First-principles data

r2SCAN+D4, with independent particles gives V₂C (divanadium carbide) [P3̄m1] a film's extinction coefficient k at 248 nm of 2.46 and a film's refractive index n at 248 nm of 1.64.